{"formula": "Hf3Rh3Ge2Sb", "sg": "P-62m", "xc": "r2SCAN meta-GGA", "net magnetic moment [μB per atom]": 0.0}
{"formula": "Sr2MgTeO6", "sg": "P21/c", "xc": "DFT (PBE)", "net magnetic moment [μB per atom]": 0.0}
{"formula": "Hf4NiCu", "sg": "I422", "xc": "DFT (PBE)", "net magnetic moment [μB per atom]": 0.0}
{"formula": "Ca2FeSbO6", "sg": "P21/c", "xc": "r2SCAN meta-GGA", "net magnetic moment [μB per atom]": 0.0}
{"formula": "CoSnBr5F", "sg": "P21", "xc": "r2SCAN meta-GGA", "net magnetic moment [μB per atom]": 0.0}
{"formula": "CsCu3S4", "sg": "P6/mmm", "xc": "r²SCAN+rVV10", "remark": "the magnetic order is undecided", "net magnetic moment [μB per atom]": 0.0}
{"formula": "U3CS2", "sg": "P-3m1", "xc": "r2SCAN meta-GGA", "remark": "the magnetic order is undecided", "net magnetic moment [μB per atom]": 0.0}
{"formula": "LaCrO3", "sg": "Pnma", "xc": "r²SCAN+U", "net magnetic moment [μB per atom]": 0.0}
{"formula": "βII-lithium cobalt silicate", "xc": "r²SCAN+U", "net magnetic moment [μB per atom]": 0.0}
{"formula": "AgAuTe4", "sg": "P2/c", "xc": "vdW-DF3-opt2", "net magnetic moment [μB per atom]": 0.0}
{"formula": "MgCrB4", "sg": "P6/mmm", "xc": "r2SCAN meta-GGA", "net magnetic moment [μB per atom]": 0.0}
{"formula": "FeV2O6", "sg": "Pnnm", "xc": "r2SCAN meta-GGA", "net magnetic moment [μB per atom]": 0.4}
{"formula": "EuHfO3", "sg": "Imma", "xc": "r²SCAN+rVV10", "remark": "the magnetic order is undecided", "net magnetic moment [μB per atom]": 1.4}
{"formula": "PbMn2O3(CO3)", "sg": "R3", "xc": "r²SCAN+rVV10", "remark": "the magnetic order is undecided", "net magnetic moment [μB per atom]": 0.3}
{"formula": "NaLi4GaS4", "sg": "I-4", "xc": "HSEsol", "net magnetic moment [μB per atom]": 0.0}
{"formula": "YbMg4Te5", "sg": "I-4", "xc": "r²SCAN+rVV10", "net magnetic moment [μB per atom]": 0.0}
{"formula": "Cs2BaVI6", "sg": "P31c", "xc": "DFT (PBE)", "net magnetic moment [μB per atom]": 0.3}
{"formula": "K2MoCl4", "sg": "P4/mmm", "xc": "r2SCAN meta-GGA", "net magnetic moment [μB per atom]": 0.0}
{"formula": "Hf2Ti3S2", "sg": "C2/m", "xc": "r2SCAN meta-GGA", "net magnetic moment [μB per atom]": 0.0}
{"formula": "VCoGa8", "sg": "Pm-3m", "xc": "r2SCAN meta-GGA", "net magnetic moment [μB per atom]": 0.0}
{"formula": "LaAuPb", "sg": "P63mc", "xc": "r2SCAN meta-GGA", "net magnetic moment [μB per atom]": 0.0}
{"formula": "CoPd", "sg": "Pm-3m", "measured": "CoPd (phase not stated): saturation moment per atom = 1.16 μB", "xc": "r2SCAN meta-GGA", "net magnetic moment [μB per atom]": 0.0}
{"formula": "TaMoB4", "sg": "P6/mmm", "xc": "r2SCAN meta-GGA", "net magnetic moment [μB per atom]": 0.0}
{"formula": "RbBaGdH6", "sg": "P-3", "xc": "r2SCAN meta-GGA", "remark": "the magnetic order is undecided", "net magnetic moment [μB per atom]": 0.8}
{"formula": "CaPbCl4", "sg": "I41/amd", "xc": "r²SCAN+rVV10", "net magnetic moment [μB per atom]": 0.0}
{"formula": "kermesite (Sb2OS2)", "sg": "P-1", "xc": "r²SCAN+rVV10", "net magnetic moment [μB per atom]": 0.0}
{"formula": "zirconia (ZrO2)", "sg": "P42/nmc", "xc": "r²SCAN+rVV10", "net magnetic moment [μB per atom]": 0.0}
{"formula": "nitryl chloride (NO2Cl)", "sg": "Cmc21", "xc": "r²SCAN+D4", "net magnetic moment [μB per atom]": 0.0}
{"formula": "Li4BiSe2I3", "sg": "P3m1", "xc": "r²SCAN+D4", "net magnetic moment [μB per atom]": 0.0}
{"formula": "LaErO3", "sg": "Pnma", "xc": "DFT (PBE)", "remark": "4f moments left out", "net magnetic moment [μB per atom]": 0.0}
{"formula": "Cs3Li3As2", "sg": "R-3m", "xc": "r2SCAN meta-GGA", "net magnetic moment [μB per atom]": 0.0}
{"formula": "Mn2FeSiO5", "sg": "P-1", "xc": "r²SCAN+U", "net magnetic moment [μB per atom]": 0.0}